With GFN1-xTB (tight binding), we obtain for a sheet of WMoSe4 (+1.6% biaxial strain in its plane) a calculated E_g of 1.45 eV.
With GGA-PBEsol, we obtain for Ni5CoFe2 (Pmmm, No. 47) (-0.8% (100) biaxial strain) an a of 3.501 angstrom, a unit-cell edge length b of 3.496 angstrom, a cell length c of 6.877 angstrom, a mass density of 9.156 g cm⁻³, a mean nearest-neighbour (NN) spacing of 2.447 angstrom and a distance from iron to the closest atom in its first coordination shell of 2.440 angstrom.
Calculations on AlGa2AuP4 (Pm, No. 6) with r²SCAN yield an average DOS within approximately ±0.2 eV of the Fermi level of 0.303 states/eV per atom.
Calculations on ordered Sn0.5Ge0.25Si0.25 (Pmm2, No. 25) with GFN1-xTB (tight binding) (remark: without LO-TO splitting) yield a highest-frequency Γ mode without LO–TO splitting of 345 cm⁻¹.
Calculations on Zn3S2Se (P3m1, No. 156) (+2.4% (0001) biaxial strain) with MACE-MPA-0 (machine-learned potential) yield a strain energy of 9.803 meV/atom and a half-trace of the in-plane stress tensor (compression negative) of 2.945 GPa.
Calculations on Nb2MoCN2 (P-6m2, No. 187) with MACE-MPA-0 (machine-learned potential) (remark: without LO-TO splitting) yield a highest-frequency Γ mode without LO–TO splitting of 602 cm⁻¹.
Calculations on MoZrHf2O8 (Amm2, No. 38) with PET-OMat-S (machine-learned potential) yield a Hill shear modulus of 92.29 GPa, a VRH-averaged elastic modulus E of 235.6 GPa, a VRH Poisson's ratio of 0.276, a longitudinal sound velocity v_l (polycrystalline) of 5.951 km/s, an isotropic aggregate V_S of 3.309 km/s and an elastic Debye temperature θ_D of 492.8 K.
Calculations on ordered Y3In0.5Ga0.5N4 (C2/m, No. 12) with GGA-PBE yield a ⟨d_NN⟩ (In site, 6-fold coordination) of 2.375 angstrom.
With HSE06@PBE, we obtain for 3C-silicon carbide (F-43m, No. 216) a calculated smallest valence-to-conduction band gap at the same k-point of 5.786 eV. Measurements on it find a smallest direct gap of 6.0 eV (cubic, 300 K).
With LDA, we obtain for dicobalt silicide (Fm-3m, No. 225) (AFM, alternating (110) planes) a calculated E_g of 0.00 eV. In experiments on Co2Si (Pnma), the band gap is 0 eV (metallic, no gap).
With r²SCAN, we obtain for MoHfAs2O2 (C2/m, No. 12) an average DOS within approximately ±0.4 eV of the Fermi level of 0.266 states/eV per atom.
Calculations on Sn4PbSe5 (I4/mmm, No. 139) (+1.6% (001) biaxial strain) with LAK yield a calculated smallest valence-to-conduction band gap at the same k-point of 0.497 eV.
Calculations on HfPbH6 (R-3m, No. 166) with AM05 yield an average DOS within approximately ±0.2 eV of the Fermi level of 0.140 states/eV per atom.
Calculations on Al11NiTa4 (C222, No. 21) (+2% (001) biaxial strain) with SevenNet-0 (machine-learned potential) yield a volume of 16.0 Å3/atom.
With GGA-PBEsol, we obtain for BiRbF4 (R-3m, No. 166) (at the lattice parameters of KBiF4) (remark: without LO-TO splitting) a highest-frequency Γ mode without LO–TO splitting of 450 cm⁻¹.
With GGA-PBE, we obtain for In3Ga2BN6 (P3m1) a calculated E_g of 0.15 eV.
With LDA, we obtain for Sc3BSn (Pm-3m) (+2% uniaxial strain along [111], other dimensions held) a lowest zone-center optical phonon frequency (negative if imaginary) of 118.2 cm⁻¹.
Calculations on NiCo2RuSi8 (P4/mmm, No. 123) (at 6 GPa) with GGA-PBE yield a calculated E_g of 0.00 eV.
Calculations on sodium trisulfide (Cmc21, No. 36) with PBE+D3 yield a volume of 20.9 Å3/atom.
Calculations on ordered InGa0.5Al0.5O3 (Cm, No. 8) (-1% [010] uniaxial strain) with GGA-PBEsol yield a volume of 11.6 Å3/atom.
With r²SCAN, we obtain for tin carbide (P63mc, No. 186) (at 16 GPa) a calculated E_g of 1.62 eV.
With PET-OMat-S (machine-learned potential), we obtain for GaZn4Ni5 (P4/m, No. 83) a volume of 12.1 Å3/atom.
Calculations on Mg2CdZnO4 (P4/mmm) (+2% biaxial strain in the (110) plane) with MACE-MPA-0 (machine-learned potential) yield a lowest zone-center optical phonon frequency (negative if imaginary) of 66.29 cm⁻¹.
Calculations on Ni2Co4Fe3Si3 (P-3m1, No. 164) with AM05 (remark: doubtful: the average over energy may be far from the value at the Fermi level itself, and can even change the other way) yield an average DOS within approximately ±0.4 eV of the Fermi level of 0.965 states/eV per atom.
Calculations on Ag2CsSbTe4 (I-42m, No. 121) with PET-OMAD-S (machine-learned potential) yield a volume of 35.6 Å3/atom.
With GGA-PBEsol, we obtain for NiPdGeSi (Pmn21, No. 31) (-3% (001) biaxial strain) a longest Ni bond length in the first coordination shell of 2.850 angstrom and an ε_⊥ (normal to the (001) plane) of 3.547 %.
With r²SCAN, we obtain for Ta6C2N (P312) (+1.5% biaxial strain in the (0001) plane, other dimensions held) a calculated E_g of 0.00 eV.
Calculations on molybdenum diboride (P6/mmm, No. 191) (at the lattice parameters of VB2) with r²SCAN yield an elastic Debye temperature θ_D of 898.0 K. As measured, unstrained MoB2 (phase not stated) has a Debye temperature of 534 K (calorimetric, low-temperature heat capacity).
Calculations on a 2D slab of GeBi2Te4 with HSE06@PBE (remark: doubtful) yield an ionization potential (IP) of 5.41 eV.
Calculations on ZrAl2SrO6 (P4/mmm, No. 123) (at 4 GPa) with r²SCAN yield an a of 3.663 angstrom, a cell length c of 7.331 angstrom, a mass density of 5.551 g cm⁻³, a mean nearest-neighbour (NN) spacing of 1.969 angstrom, a distance from aluminum to the closest atom in its first coordination shell of 1.811 angstrom and a longest Al bond length in the first coordination shell of 1.854 angstrom.
Calculations on Zintl phase InNa with r2SCAN+SOC yield a ΔE_f of -0.25 eV/atom.
With GGA-PBE, we obtain for BeLiAs (P4/nmm, No. 129) a calculated smallest valence-to-conduction band gap at the same k-point of 1.312 eV.